Relaxed structures from a DFT study of EtSH adsorbed on bare tetragonal SrTiO3(001), TiO2-ended

They can include metastable forms and reference structures, such as a clean host or a free molecule. Learned potentials proposed many of the starting structures, and made any amorphous part.

A slab (C2H6O64SSr16Ti24), relaxed in r2SCAN+rVV10 with the first 40 atoms held:
113
Lattice="11.0046 0 0 0 11.0046 0 0 0 29" pbc="T T F"
O 1.368 1.44 5.019
O 4.113 1.425 5.011
O 6.871 1.44 5.019
O 9.615 1.425 5.011
O 1.376 4.192 5.007
O 4.133 4.176 5
O 6.878 4.192 5.007
O 9.636 4.176 5
O 1.368 6.943 5.019
O 4.113 6.928 5.011
O 6.871 6.943 5.019
O 9.615 6.928 5.011
O 1.376 9.694 5.007
O 4.133 9.679 5
O 6.878 9.694 5.007
O 9.636 9.679 5
Ti 2.747 2.672 5.094
Ti 8.249 2.672 5.094
Ti 5.495 5.42 5.092
Ti 10.997 5.42 5.092
Ti 2.747 8.175 5.094
Ti 8.249 8.175 5.094
Ti 5.495 10.922 5.092
Ti 10.997 10.922 5.092
Sr -0.001 2.709 6.84
Sr 5.502 2.709 6.84
Sr 2.739 5.46 6.839
Sr 8.241 5.46 6.839
Sr -0.001 8.211 6.84
Sr 5.502 8.211 6.84
Sr 2.739 10.963 6.839
Sr 8.241 10.963 6.839
O 5.492 0.015 6.94
O 10.994 0.015 6.94
O 2.755 2.787 6.94
O 8.258 2.787 6.94
O 5.492 5.518 6.94
O 10.994 5.518 6.94
O 2.755 8.29 6.94
O 8.258 8.29 6.94
O 1.488 1.283 8.88
O 6.997 1.288 8.874
O 4.247 1.529 8.895
O 9.745 1.533 8.9
Ti 2.752 2.665 8.931
Ti 8.255 2.664 8.892
O 1.246 4.043 8.897
O 6.753 4.042 8.899
O 4.006 4.286 8.922
O 9.5 4.284 8.912
Ti 5.488 5.419 8.892
Ti 10.987 5.416 8.891
O 1.494 6.792 8.882
O 7.002 6.796 8.863
O 4.247 7.038 8.887
O 9.749 7.037 8.891
Ti 2.756 8.164 8.893
Ti 8.258 8.169 8.889
O 1.248 9.54 8.903
O 6.75 9.546 8.905
O 4 9.786 8.917
O 9.502 9.788 8.906
Ti 5.482 10.924 8.891
Ti 10.993 10.921 8.891
O 2.724 2.756 10.85
O 11 5.546 10.848
O 5.541 5.581 10.837
O 8.243 8.263 10.85
O 5.511 0.047 10.855
O 11 0.027 10.853
O 8.226 2.757 10.854
Sr 8.242 5.46 10.939
Sr -0.001 8.21 10.942
Sr 5.498 8.219 10.943
O 2.743 8.257 10.855
Sr 8.243 10.963 10.935
Sr 0.008 2.709 10.954
Sr 5.478 2.715 10.951
Sr 2.735 5.439 10.952
Sr 2.739 10.968 10.951
Ti 8.246 2.672 12.694
O 4.153 4.189 12.68
Ti 5.504 5.438 12.679
Ti 10.99 5.429 12.689
Ti 2.742 8.173 12.697
Ti 8.247 8.171 12.695
Ti 5.508 10.924 12.694
Ti 10.987 10.916 12.694
O 1.357 1.428 12.791
O 4.106 1.418 12.798
O 6.853 1.449 12.83
O 9.607 1.417 12.785
Ti 2.728 2.637 12.781
O 1.359 4.197 12.778
O 6.879 4.195 12.798
O 9.627 4.17 12.77
O 1.364 6.94 12.809
O 4.109 6.922 12.815
O 9.611 6.923 12.789
O 6.869 6.954 12.806
O 1.374 9.69 12.783
O 4.137 9.676 12.772
O 6.884 9.697 12.778
O 9.632 9.67 12.779
H 5.207 2.983 14.573
H 2.728 4.452 14.978
H 4.82 5.459 15.142
S 2.956 3.187 15.376
C 4.781 3.322 15.517
H 6.313 4.797 15.843
C 5.224 4.731 15.857
H 5.059 2.622 16.305
H 4.868 5.045 16.84

A slab (C2H6O64SSr16Ti24), relaxed in r2SCAN+rVV10 with the first 40 atoms held:
113
Lattice="11.0046 0 0 0 11.0046 0 0 0 29" pbc="T T F"
O 1.368 1.44 5.019
O 4.113 1.425 5.011
O 6.871 1.44 5.019
O 9.615 1.425 5.011
O 1.376 4.192 5.007
O 4.133 4.176 5
O 6.878 4.192 5.007
O 9.636 4.176 5
O 1.368 6.943 5.019
O 4.113 6.928 5.011
O 6.871 6.943 5.019
O 9.615 6.928 5.011
O 1.376 9.694 5.007
O 4.133 9.679 5
O 6.878 9.694 5.007
O 9.636 9.679 5
Ti 2.747 2.672 5.094
Ti 8.249 2.672 5.094
Ti 5.495 5.42 5.092
Ti 10.997 5.42 5.092
Ti 2.747 8.175 5.094
Ti 8.249 8.175 5.094
Ti 5.495 10.922 5.092
Ti 10.997 10.922 5.092
Sr -0.001 2.709 6.84
Sr 5.502 2.709 6.84
Sr 2.739 5.46 6.839
Sr 8.241 5.46 6.839
Sr -0.001 8.211 6.84
Sr 5.502 8.211 6.84
Sr 2.739 10.963 6.839
Sr 8.241 10.963 6.839
O 5.492 0.015 6.94
O 10.994 0.015 6.94
O 2.755 2.787 6.94
O 8.258 2.787 6.94
O 5.492 5.518 6.94
O 10.994 5.518 6.94
O 2.755 8.29 6.94
O 8.258 8.29 6.94
O 1.492 1.283 8.885
O 7.002 1.289 8.884
O 4.256 1.522 8.873
O 9.749 1.531 8.892
Ti 2.747 2.667 8.93
Ti 8.246 2.671 8.893
O 1.254 4.044 8.917
O 6.76 4.043 8.904
O 4.01 4.283 8.912
O 9.507 4.283 8.911
Ti 5.477 5.425 8.89
Ti 10.978 5.426 8.893
O 1.494 6.791 8.874
O 7 6.795 8.872
O 4.246 7.034 8.884
O 9.748 7.036 8.887
Ti 2.743 8.168 8.891
Ti 8.245 8.177 8.889
O 1.254 9.541 8.905
O 6.757 9.546 8.902
O 4.004 9.78 8.922
O 9.506 9.785 8.907
Ti 5.469 10.933 8.891
Ti 10.981 10.93 8.891
O 2.791 2.722 10.844
O 5.528 5.556 10.842
O 5.515 0.032 10.851
O 11.003 0.015 10.853
O 8.265 2.753 10.855
Sr 2.719 5.455 10.948
Sr 8.221 5.481 10.94
O -0.001 5.553 10.851
O 2.746 8.229 10.855
Sr 5.474 8.239 10.938
Sr 10.978 8.236 10.938
O 8.259 8.253 10.851
Sr 8.216 10.984 10.939
Sr 5.459 2.731 10.957
Sr 10.988 2.732 10.952
Sr 2.716 10.986 10.953
Ti 8.177 2.741 12.696
O 1.425 4.114 12.711
O 4.199 4.146 12.738
Ti 5.433 5.503 12.682
Ti 10.917 5.511 12.694
Ti 2.676 8.238 12.696
Ti 8.17 8.247 12.694
Ti 5.425 10.994 12.694
Ti 10.913 10.985 12.694
O 1.41 1.373 12.775
O 4.175 1.359 12.809
O 6.922 1.39 12.798
O 9.671 1.365 12.801
Ti 2.648 2.715 12.773
O 6.937 4.137 12.787
O 9.691 4.125 12.788
O 1.426 6.869 12.834
O 4.17 6.875 12.817
O 6.927 6.894 12.796
O 9.67 6.875 12.798
O 1.425 9.625 12.78
O 4.179 9.622 12.762
O 6.931 9.638 12.779
O 9.68 9.62 12.781
H 2.729 5.266 14.601
H 0.386 4.311 15.033
H 4.211 3.166 15.238
S 2.886 3.011 15.405
C 2.438 4.785 15.535
H 0.642 5.947 15.695
C 0.942 4.899 15.77
H 3.002 5.207 16.366
H 0.655 4.534 16.758

A slab (C2H6O64SSr16Ti24), relaxed in r2SCAN+rVV10 with the first 40 atoms held:
113
Lattice="11.0046 0 0 0 11.0046 0 0 0 29" pbc="T T F"
O 1.368 1.44 5.019
O 4.113 1.425 5.011
O 6.871 1.44 5.019
O 9.615 1.425 5.011
O 1.376 4.192 5.007
O 4.133 4.176 5
O 6.878 4.192 5.007
O 9.636 4.176 5
O 1.368 6.943 5.019
O 4.113 6.928 5.011
O 6.871 6.943 5.019
O 9.615 6.928 5.011
O 1.376 9.694 5.007
O 4.133 9.679 5
O 6.878 9.694 5.007
O 9.636 9.679 5
Ti 2.747 2.672 5.094
Ti 8.249 2.672 5.094
Ti 5.495 5.42 5.092
Ti 10.997 5.42 5.092
Ti 2.747 8.175 5.094
Ti 8.249 8.175 5.094
Ti 5.495 10.922 5.092
Ti 10.997 10.922 5.092
Sr -0.001 2.709 6.84
Sr 5.502 2.709 6.84
Sr 2.739 5.46 6.839
Sr 8.241 5.46 6.839
Sr -0.001 8.211 6.84
Sr 5.502 8.211 6.84
Sr 2.739 10.963 6.839
Sr 8.241 10.963 6.839
O 5.492 0.015 6.94
O 10.994 0.015 6.94
O 2.755 2.787 6.94
O 8.258 2.787 6.94
O 5.492 5.518 6.94
O 10.994 5.518 6.94
O 2.755 8.29 6.94
O 8.258 8.29 6.94
O 1.495 1.292 8.877
O 7.002 1.293 8.879
O 4.242 1.529 8.908
O 9.752 1.53 8.897
Ti 2.743 2.672 8.893
Ti 8.25 2.671 8.892
O 1.252 4.045 8.892
O 6.755 4.042 8.899
O 4.003 4.281 8.907
O 9.506 4.284 8.903
Ti 5.478 5.422 8.892
Ti 10.978 5.429 8.889
O 1.494 6.793 8.88
O 6.998 6.787 8.884
O 4.245 7.031 8.898
O 9.749 7.033 8.893
Ti 2.749 8.178 8.889
Ti 8.239 8.178 8.891
O 1.254 9.544 8.891
O 6.764 9.533 8.879
O 4.003 9.777 8.914
O 9.511 9.784 8.923
Ti 5.483 10.926 8.927
Ti 10.983 10.927 8.893
O 8.268 2.77 10.847
O 5.554 10.999 10.839
O 0.043 0.026 10.856
Sr 5.48 2.717 10.949
Sr 10.977 2.735 10.942
O 2.728 2.772 10.851
O 0.013 5.523 10.851
Sr 2.716 5.483 10.937
O 5.509 5.521 10.855
Sr 8.218 5.481 10.942
Sr 10.975 8.237 10.937
O 2.736 8.254 10.85
O 8.25 8.252 10.851
Sr 5.477 8.249 10.953
Sr 2.736 10.986 10.952
Sr 8.211 10.982 10.96
O 4.17 1.359 12.712
Ti 8.179 2.746 12.691
Ti 2.663 2.761 12.696
Ti 5.428 5.495 12.694
Ti 10.922 5.5 12.693
Ti 2.667 8.235 12.69
Ti 8.177 8.24 12.695
Ti 10.932 10.998 12.695
O 1.431 1.389 12.831
O 6.929 1.397 12.761
O 9.676 1.368 12.784
O 1.43 4.141 12.793
O 4.187 4.115 12.793
O 6.935 4.136 12.787
O 9.691 4.125 12.778
O 1.411 6.888 12.791
O 4.163 6.869 12.799
O 6.916 6.885 12.796
O 9.668 6.871 12.789
O 1.443 9.64 12.82
O 4.18 9.621 12.751
O 6.944 9.625 12.8
O 9.695 9.625 12.763
Ti 5.423 10.997 12.767
H 3.019 0.09 14.683
H 3.976 2.47 14.97
S 5.303 0.015 15.429
H 5.173 9.681 15.45
C 3.525 0.441 15.583
C 3.397 1.947 15.738
H 2.345 2.233 15.655
H 3.136 10.925 16.458
H 3.765 2.29 16.706

A slab (C2H6O64SSr16Ti24), relaxed in r2SCAN+rVV10 with the first 40 atoms held:
113
Lattice="11.0046 0 0 0 11.0046 0 0 0 29" pbc="T T F"
O 1.368 1.44 5.019
O 4.113 1.425 5.011
O 6.871 1.44 5.019
O 9.615 1.425 5.011
O 1.376 4.192 5.007
O 4.133 4.176 5
O 6.878 4.192 5.007
O 9.636 4.176 5
O 1.368 6.943 5.019
O 4.113 6.928 5.011
O 6.871 6.943 5.019
O 9.615 6.928 5.011
O 1.376 9.694 5.007
O 4.133 9.679 5
O 6.878 9.694 5.007
O 9.636 9.679 5
Ti 2.747 2.672 5.094
Ti 8.249 2.672 5.094
Ti 5.495 5.42 5.092
Ti 10.997 5.42 5.092
Ti 2.747 8.175 5.094
Ti 8.249 8.175 5.094
Ti 5.495 10.922 5.092
Ti 10.997 10.922 5.092
Sr -0.001 2.709 6.84
Sr 5.502 2.709 6.84
Sr 2.739 5.46 6.839
Sr 8.241 5.46 6.839
Sr -0.001 8.211 6.84
Sr 5.502 8.211 6.84
Sr 2.739 10.963 6.839
Sr 8.241 10.963 6.839
O 5.492 0.015 6.94
O 10.994 0.015 6.94
O 2.755 2.787 6.94
O 8.258 2.787 6.94
O 5.492 5.518 6.94
O 10.994 5.518 6.94
O 2.755 8.29 6.94
O 8.258 8.29 6.94
O 1.498 1.291 8.879
O 6.996 1.29 8.888
O 4.249 1.531 8.886
O 9.745 1.535 8.887
Ti 2.745 2.669 8.89
Ti 8.245 2.671 8.891
O 1.252 4.042 8.91
O 6.757 4.043 8.899
O 4.004 4.282 8.907
O 9.506 4.285 8.911
Ti 5.473 5.43 8.89
Ti 10.978 5.426 8.893
O 1.498 6.787 8.877
O 7.001 6.793 8.886
O 4.255 7.03 8.869
O 9.751 7.034 8.885
Ti 2.742 8.172 8.89
Ti 8.253 8.176 8.89
O 1.26 9.537 8.917
O 6.756 9.545 8.908
O 4.005 9.783 8.908
O 9.503 9.781 8.911
Ti 5.473 10.926 8.893
Ti 10.978 10.931 8.931
O 0.001 0.039 10.848
O 2.769 2.75 10.847
O 2.799 8.208 10.84
O 5.501 0.023 10.855
Sr 5.472 2.73 10.939
O 8.254 2.757 10.852
O 0.003 5.543 10.853
Sr 2.714 5.477 10.94
O 5.507 5.529 10.85
Sr 8.219 5.48 10.939
Sr 5.476 8.232 10.94
O 8.269 8.246 10.855
Sr 2.697 10.981 10.948
Sr 8.224 10.98 10.949
Sr 10.977 2.719 10.952
Sr 10.979 8.252 10.954
Ti 2.677 2.745 12.69
Ti 8.161 2.753 12.694
Ti 5.418 5.495 12.694
Ti 10.927 5.494 12.694
Ti 2.682 8.235 12.684
Ti 8.168 8.233 12.696
O 1.445 9.61 12.687
Ti 5.422 10.998 12.696
Ti 10.889 0.008 12.778
O 1.426 1.396 12.784
O 4.165 1.363 12.812
O 6.918 1.387 12.788
O 9.659 1.37 12.786
O 1.429 4.135 12.773
O 4.185 4.119 12.773
O 6.931 4.135 12.784
O 9.683 4.123 12.773
O 1.42 6.883 12.81
O 4.177 6.862 12.809
O 6.922 6.882 12.787
O 9.676 6.878 12.826
O 4.183 9.622 12.799
O 6.933 9.631 12.779
O 9.683 9.625 12.785
H 0.223 8.544 14.576
H 1.688 0.016 14.974
H 2.693 8.921 15.149
S 0.425 10.794 15.38
C 0.558 8.969 15.521
H 2.026 7.431 15.852
C 1.964 8.521 15.865
H 10.859 8.691 16.307
H 2.279 8.877 16.848

A slab (C2H6O64SSr16Ti24), relaxed in r2SCAN+rVV10 with the first 40 atoms held:
113
Lattice="11.0046 0 0 0 11.0046 0 0 0 29" pbc="T T F"
O 1.368 1.44 5.019
O 4.113 1.425 5.011
O 6.871 1.44 5.019
O 9.615 1.425 5.011
O 1.376 4.192 5.007
O 4.133 4.176 5
O 6.878 4.192 5.007
O 9.636 4.176 5
O 1.368 6.943 5.019
O 4.113 6.928 5.011
O 6.871 6.943 5.019
O 9.615 6.928 5.011
O 1.376 9.694 5.007
O 4.133 9.679 5
O 6.878 9.694 5.007
O 9.636 9.679 5
Ti 2.747 2.672 5.094
Ti 8.249 2.672 5.094
Ti 5.495 5.42 5.092
Ti 10.997 5.42 5.092
Ti 2.747 8.175 5.094
Ti 8.249 8.175 5.094
Ti 5.495 10.922 5.092
Ti 10.997 10.922 5.092
Sr -0.001 2.709 6.84
Sr 5.502 2.709 6.84
Sr 2.739 5.46 6.839
Sr 8.241 5.46 6.839
Sr -0.001 8.211 6.84
Sr 5.502 8.211 6.84
Sr 2.739 10.963 6.839
Sr 8.241 10.963 6.839
O 5.492 0.015 6.94
O 10.994 0.015 6.94
O 2.755 2.787 6.94
O 8.258 2.787 6.94
O 5.492 5.518 6.94
O 10.994 5.518 6.94
O 2.755 8.29 6.94
O 8.258 8.29 6.94
O 1.499 1.292 8.897
O 6.997 1.29 8.891
O 4.25 1.533 8.884
O 9.746 1.534 8.895
Ti 2.749 2.67 8.891
Ti 8.247 2.672 8.891
O 1.252 4.04 8.903
O 6.756 4.043 8.897
O 4.004 4.287 8.897
O 9.505 4.285 8.905
Ti 5.475 5.429 8.89
Ti 10.98 5.423 8.893
O 1.499 6.786 8.883
O 7.001 6.794 8.889
O 4.253 7.034 8.882
O 9.752 7.034 8.895
Ti 2.741 8.173 8.889
Ti 8.256 8.177 8.891
O 1.258 9.535 8.903
O 6.752 9.544 8.908
O 4.003 9.785 8.906
O 9.497 9.781 8.898
Ti 5.474 10.925 8.892
Ti 10.977 10.925 8.931
O 2.793 2.775 10.844
O 2.78 8.236 10.845
O 11 11.001 10.847
O 5.497 0.025 10.856
Sr 5.476 2.731 10.941
Sr 10.98 2.717 10.949
O 8.256 2.767 10.851
O 0.008 5.523 10.854
Sr 2.717 5.477 10.942
O 5.508 5.521 10.851
Sr 8.222 5.483 10.939
Sr 5.477 8.233 10.94
O 8.269 8.26 10.856
Sr 2.697 10.975 10.947
Sr 8.228 10.983 10.948
Sr 10.981 8.251 10.965
O 1.419 1.391 12.709
Ti 2.681 2.744 12.686
Ti 8.165 2.757 12.693
Ti 5.421 5.494 12.695
Ti 10.928 5.495 12.695
Ti 2.682 8.236 12.687
Ti 8.17 8.238 12.696
Ti 5.426 10.995 12.695
Ti 10.893 0.005 12.78
O 4.159 1.359 12.824
O 6.916 1.392 12.785
O 9.658 1.368 12.774
O 1.433 4.126 12.788
O 4.191 4.118 12.784
O 6.935 4.139 12.787
O 9.689 4.117 12.786
O 1.421 6.878 12.796
O 4.175 6.863 12.798
O 6.921 6.888 12.785
O 9.671 6.869 12.801
O 1.451 9.611 12.754
O 4.187 9.621 12.801
O 6.933 9.637 12.78
O 9.683 9.623 12.804
H 2.522 0.072 14.576
H 1.571 2.425 15.061
H 0.429 9.596 15.328
S 0.282 10.93 15.414
C 2.059 0.363 15.519
H 3.232 2.156 15.652
C 2.186 1.856 15.765
H 2.49 10.795 16.34
H 1.862 2.134 16.769
